## Pca2₁ Hf0.5Zr0.5O2 with 6.25% Ce on the cation sites, σ = 0, single SQS configuration, Hf15Zr15Ce2O64
r2SCAN+rVV10 results
mean static permittivity (at fixed strain): 24.1
static permittivity along the long axis a (at fixed strain): 21.0
static permittivity along b (at fixed strain): 25.8
static permittivity along the polar axis c (at fixed strain): 25.5

## dissociative ionization of gaseous AlH(SH) to AlH⁺ + SH + 2e⁻ by electron impact
B2GP-PLYP-D3(BJ)//ωB97X-D3(BJ) results
remark: not checked against measurements
thermochemical threshold energy at 0 K: 10.75 eV

## CH3CH2CH3 adspecies on the Al termination of Al3Ta(110)
detailed balance with unit sticking on r2SCAN+rVV10//rev-vdW-DF2 results
remark: the same calculation in rev-vdW-DF2 missed its lab check on binding energies
log10 of the desorption rate constant in s⁻¹ (200 °C): 12.3
log10 of the desorption rate constant in s⁻¹ (300 °C): 12.7
log10 of the desorption rate constant in s⁻¹ (400 °C): 12.9

## SiI2N(CH3)2* → SiIN(CH3)2* + I* on the Si-terminated C54-TiSi2(111) surface
rev-vdW-DF2 results
Si-I distance in the transition state (breaking bond): 3.18 Å
magnitude of the transition state's imaginary frequency (rigid slab): 74 cm-1
net Bader charge on the adsorbate in the transition state: -0.72 e
zero-point correction to the forward barrier: -0.02 eV

## vapor-phase oxidative addition of CH3CH2I at the metal center of Ru(dmbd)(CO)2 leading to Ru(C2H5)(dmbd)I(CO)2, dmbd: 2,3-dimethylbutadiene
transition-state theory with Eckart tunneling on ωB97M-V//ωB97X-D3(BJ) results
remark: this method missed its lab check on rates; may be far slower at low pressure; backside and radical paths weren't searched
log10 of the rate constant in cm³ molecule⁻¹ s⁻¹ (100 °C, high-pressure limit): -24.3
log10 of the rate constant in cm³ molecule⁻¹ s⁻¹ (200 °C, high-pressure limit): -22.6
log10 of the rate constant in cm³ molecule⁻¹ s⁻¹ (300 °C, high-pressure limit): -21.4
log10 of the rate constant in cm³ molecule⁻¹ s⁻¹ (400 °C, high-pressure limit): -20.6

## HF adsorbed on diamond(100)-(2×1) with one H on each dimer atom, coverage 0.99 × 10¹⁴ cm⁻², molecular state
RPA@PBEsol//r2SCAN+rVV10 results
remark: not checked against measurements
adsorption energy (negative if bound): -0.03 eV

## isolated Ta⁰–Re⁰ atom pair, zero of energy at infinitely separated atoms, lowest electronic state obtained
scalar-relativistic PBE0 results
remark: not checked against measurements
interaction energy (1 Å apart): 262.8 eV

## hydroxylated m-HfO2(-111) slab with 2.3 singly coordinated and 2.3 bridge-bonded OH groups per nm² of surface, intact adsorbed XeF2, surface concentration Γ = 0.76 nm⁻²
r2SCAN on r2SCAN+rVV10 geometries results
remark: at best metastable, as a reacted form is lower
shift of the vacuum level by the adsorbate (relative to the adsorbate-free surface): -0.19 eV

## trigonal Cu-Al compound Cu2Al3 (space group P-3m1), Cu_Al-V_Al pair
GGA-PBEsol results
remark: the same calculation in r2SCAN missed its lab check on diffusion in compounds; its lowest form is Cu vacancy plus 2 × Cu on Al's site; a lower path may exist
migration barrier (in the basal plane): 1.24 eV
activation energy of diffusion, formation plus migration (in the basal plane, stoichiometric crystal at 300 °C): 1.48 eV
migration barrier counted from the lowest metastable state on its path (in the basal plane): 0.61 eV
saddle-point energy relative to the unreconstructed defect (in the basal plane): 0.73 eV
migration barrier (along c): 1.24 eV
activation energy of diffusion, formation plus migration (along c, stoichiometric crystal at 300 °C): 1.48 eV

## O vacancy near the interface of orthorhombic Hf0.5Zr0.5O2(100) on amorphous Al2O3, mixed Al/Hf/Zr coordination (2/1/1), 0.0 Å inside a-Al2O3 from interface 1
HSE results
remark: one site in one model
net spin moment (charge state -2): 0.00 μB
shortest distance across the vacancy, Al-Al (charge state -2): 2.89 Å

## the gas-phase reaction AlH2(hfac) → Al(hfac) + H2, hfac: hexafluoroacetylacetonate
ωB97M-V results
remark: the program warned about an electronic state
magnitude of the transition state's imaginary frequency: 1431 cm-1
shortest Al-H distance in the transition state (breaking bond): 1.564 Å
longest Al-H distance in the transition state (breaking bond): 1.850 Å
H-H distance in the transition state (forming bond): 1.297 Å

## p(2×2) asymmetric-dimer reconstruction of clean Si(100), O atom (bonded to C; O-C 1.18 Å) of intact adsorbed Co(CO)3(NO), surface concentration Γ = 0.85 nm⁻²
HSE06 ΔSCF on r2SCAN+rVV10 geometries results
remark: its lab check passed, but had no case like this; less sure, as electrons probably drifted into a level that the hole pulls down
core-level O 1s binding energy (from the vacuum level of the adsorbate-free surface, calibrated to one measured line): 536.76 eV

## orthorhombic Ca-Mg-Pt compound Ca2MgPt2 (space group Immm), r2SCAN-relaxed structure, a < b < c
HSE06 + Boltzmann transport with a constant mean free path results
remark: the same calculation in r2SCAN missed its lab check; a component's sign depends on the scattering that is assumed
ordinary weak-field Hall coefficient at 295 K (negative if electron-like) (field along a): -0.575 ×10⁻¹⁰ m³/C
ordinary weak-field Hall coefficient at 295 K (negative if electron-like) (field along b): -1.75 ×10⁻¹⁰ m³/C
ordinary weak-field Hall coefficient at 295 K (negative if electron-like) (field along c): -0.777 ×10⁻¹⁰ m³/C
ordinary weak-field Hall coefficient at 295 K (negative if electron-like) (averaged over directions): -1.03 ×10⁻¹⁰ m³/C

## H atom in an interstitial position near the boundary between nitrided SiO2 and 4H-SiC polar faces, 1.2 Å into the amorphous SiO2 from interface 2, the C face, (000-1), of 4H-SiC against nitrided SiO2, bonded to 1 N at charge +1, bonded to 1 O at charge -1, Fermi level at the VBM of 4H-SiC, against H2 molecules
HSE results
remark: one site in one model; the H stays a proton, with its electrons on the stack's own atoms; not checked against measurements
formation energy (charge 0): 0.76 eV
formation energy (charge -1): 2.62 eV

## Ir single atom + V_S(top) in free-standing 1T-ZrS2 monolayer, landing site when arriving from above, periodic 47-atom sheet
r2SCAN+rVV10 results
highest filled level relative to the vacuum (on the atom's side): -6.66 eV
lowest empty level relative to the vacuum (on the atom's side): -5.55 eV

## surface of dried amorphous SiO2, with exposed Si atoms under strain and 1.4 free OH per square nanometre, surface O atom (bonded to H and Si; 0.8 Å below the adsorbate-free surface's top heavy atom) beside reacted acetylacetone (enol) (split into C5H7O2 (on Si) and H (on O)), surface concentration Γ = 0.69 nm⁻²
r2SCAN+rVV10 results
remark: one small patch, and a learned potential made the glass; the surface is metastable, as it has a lower form; other products may be lower
bond length O-H: 0.96 Å
bond length O-Si: 1.62 Å

## tetragonal tantalum arsenide (TaAs) (space group I4_1md), freestanding (001) thin film (t = 0.59 nm), asymmetric slab of 4 atomic layers, Ta-terminated top surface
RPBE on rescaled r2SCAN geometries results
density of states at the Fermi level: 0.694 states/(eV atom)

## non-crystalline SiOₓ of composition x = 1.75 (Si40O70 cell), one H2O molecule, TS geometry at one supercell's bottleneck, ringed by 7 Si and 6 O atoms and centred 2.37 Å from the nearest atom of the empty host, with a closest H–O contact of 1.94 Å
r2SCAN+rVV10 results
remark: the glass is a bond-switching model
harmonic wavenumber of the guest with the glass held still (highest mode): 3850 cm-1
harmonic wavenumber of the guest with the glass held still (2nd highest mode): 3760 cm-1
harmonic wavenumber of the guest with the glass held still (3rd highest mode): 1620 cm-1
harmonic wavenumber of the guest with the glass held still (4th highest mode): 440 cm-1
harmonic wavenumber of the guest with the glass held still (5th highest mode): 310 cm-1
harmonic wavenumber of the guest with the glass held still (6th highest mode): 280 cm-1

## Hf0.5Zr0.5O2 with the monoclinic P21/c structure, Be acceptors on 3.12% of the cation sublattice, O-site vacancies (1.56%) providing charge compensation, epitaxial constraint: polar phase (001), biaxial strain -2%, orientation of lowest energy for this phase, 1 SQS, Zr16Hf15BeO63
r²SCAN results
remark: not checked against measurements
mean static permittivity (at fixed strain): 17.8
static permittivity normal to the film (at fixed strain, with its long axis along the film's normal and its twofold axis in the film's plane): 15.3
mean optical permittivity: 4.66
lowest principal static permittivity (at fixed strain): 15.0
middle principal static permittivity (at fixed strain): 19.0
highest principal static permittivity (at fixed strain): 19.2

## gas-phase dissociation 2-C4F8 → CF3CFCF + CF3, parent molecule: (E)-octafluoro-2-butene
ωB97M-V//ωB97X-D3(BJ) results
remark: not checked against measurements
bond dissociation energy at 0 K: 4.51 eV

## monoclinic IGZO (InGaZnO4) (space group P2/m), substitutional Si on the Ga site complexed with a Ga-site vacancy (Si(Ga)–V(Ga)), Ga and Zn ordered in rows, charge -1, spin 1/2, about C1 symmetry, nucleus: O with 3 In at 2.09 to 2.11 Å, 3.17 Å from the atom with the most spin
HSE results
remark: this charge is never the stable one
net p spin on the atom (in its PAW sphere): 0.021 electrons

## amorphous multicomponent oxide with In, Ga and Zn cations in a mole ratio of 1:3:2, O atom (bonded to 2 Ga and 1 Zn; 2.72 Å from the defect) at interstitial H (charge +1; as a hydroxyl; nearest metals Ga at 2.3 Å, Zn at 2.4 Å, Zn at 2.7 Å, Zn at 2.7 Å and Ga at 3.2 Å)
LAK on r2SCAN geometries results
remark: such values missed their lab check; a learned potential made the glass
quadrupole coupling C_Q of ¹⁷O: 3.32 MHz

## wurtzite AlN alloyed with Sr and Si at 12.5% and 12.5% of the cation sites, respectively, σ = 0, single SQS configuration, Al36Sr6Si6N48
HSE results
longitudinal sound speed along c at open circuit: 9.62 km/s

## Ru/Ru(2 ML)/Cu(111) (single adatom, pseudomorphic film)
transition-state theory on RPBE results
remark: not checked against measurements; the adatom is partly embedded, or the surface buckles under it; probably depends on the cell's size; functionals disagree on its spin; the added element's arrangement is assumed; the prefactor is assumed, and may be tenfold off
rate per path of hopping in the easiest direction (25 °C): 1.1e-10 s⁻¹
rate per path of hopping in the easiest direction (100 °C): 5.3e-06 s⁻¹
rate per path of hopping in the easiest direction (250 °C): 1.2 s⁻¹
rate per path of hopping in the easiest direction (400 °C): 1200 s⁻¹

## dissociative attachment of a free electron to V(O)H3 (gas phase, products V(O)H2⁻ and H)
ωB97M-V//ωB97X-D3(BJ) results
remark: not checked against measurements; unsure, as CCSD(T) disagrees
thermochemical threshold energy at 0 K: -0.03 eV

## amorphous multicomponent oxide with In, Ga and Zn cations in a mole ratio of 2:1:1, Ga atom (bonded to 4 O at 1.80 to 1.89 Å), undefected host, quenched structure no. 3
r2SCAN with semicore states results
remark: such values missed their lab check; a learned potential made the glass
quadrupole coupling C_Q of ⁷¹Ga: 20.2 MHz

## cubic cobalt disilicide (CoSi2) (space group Fm-3m), random distribution of Ge on the Si sublattice, 18% of Si sites, equivalent to 12.1 per 100 total lattice sites
r2SCAN on PBEsol geometries results
rough share of the projected density of states at the Fermi level (on Co): 77 %
rough share of the projected density of states at the Fermi level (on Si): 17 %
rough share of the projected density of states at the Fermi level (on Ge): 7 %

## amorphous multicomponent oxide with In, Ga and Zn cations in a mole ratio of 2:1:2, In atom (bonded to 6 O; 2.66 Å from the defect) at interstitial H (charge -1; as H on metal; nearest metals Ga at 1.7 Å, Ga at 1.8 Å, In at 2.7 Å, Zn at 3.0 Å and Ga at 3.3 Å)
HSE06 on r2SCAN geometries results
remark: such values missed their lab check, which had only other elements; a learned potential made the glass; usually not the lowest form at this charge
quadrupole coupling C_Q of ¹¹⁵In: 179 MHz

## clean (0001) surface of ruthenium in comparison with amorphous Al2O3 bearing 7.2 OH per square nanometer, initial uptake of isopropoxodimethylaluminium after the inhibitor bis(dimethylamino)dimethylsilane (100 Pa; a full layer wherever it stays), precursor supplied at 10 Pa
transition-state theory on r2SCAN+rVV10 (no better than guessing on published processes) results
remark: this method missed its lab check on sticking probabilities; first steps on ideal surfaces, not a film's selectivity; one patch of a glass that a learned potential made; the limits are for a further step that takes 1 s or no time; the slab has a lower form; this approach missed its lab check on selectivity; uptake on Ru(0001) is rough
lower limit of log10 of the uptake rate on Ru(0001) over that on Al2O3 (150 °C): -5.0
upper limit of log10 of the uptake rate on Ru(0001) over that on Al2O3 (150 °C): -0.3

## the gas-phase reaction Al(iPr-amd)(C2H5)2 → AlH(iPr-amd)(C2H5) + C2H4, iPr-amd: N,N'-diisopropylacetamidinate
transition-state theory on r2SCAN-D4//PBE0-D3(BJ) with Lindemann falloff results
remark: the same calculation in ωB97M-V missed its lab check on main-group rates
log10 of the rate constant in s⁻¹ (300 °C, in 100 Pa of N2): -5.5

## the gas-phase reaction GaMe2(NMe2) → GaMe(NMe2) + Me
PBE0-D3(BJ) results
remark: not checked against measurements
bond dissociation enthalpy at 298 K: 312.2 kJ/mol
reaction entropy at 298 K and 1 bar: 160 J/(mol K)

## amorphous SiBCN containing 8 atomic percent hydrogen (modeled as Si28B24N54C8H10), reaction Si-N + H2 → Si-H + H-N of one molecule with one Si-N bond, at one representative 1.75 Å Si–N bond, attacked Si coordinated by 4 N, leaving N by 1 B and 2 Si at 109° and 129° to that bond
r2SCAN+rVV10 results
remark: barely checked against measurements; the glass is a bond-switching model; this glass's gap and easiest reactions may be those of defects; probably about 0.2 eV too low, to judge by coupled cluster on molecules; the attacked bond doesn't fully break
transition-state energy (relative to the free gas and the empty glass): 2.98 eV
activation barrier (from the molecule's lowest state beside the bond): 2.64 eV